{"formula": "Zn2Mg2La", "sg": "I4/mmm", "case": "on the lattice of SrMg2Zn2", "xc": "r2SCAN meta-GGA", "density of states N(E) averaged over approximately EF ± 0.2 eV [states/eV per atom]": 0.803, "Drude ħω_p (rms average over x, y and z) [eV]": 5.010, "in-plane Drude plasma frequency [eV]": 5.247, "intraband plasma energy for polarisation parallel to the c axis [eV]": 4.499, "ρ0λ averaged over transport directions [10⁻¹⁶ Ω m²]": 11.22, "in-plane ρ0 × λ (⊥ c) [10⁻¹⁶ Ω m²]": 10.03}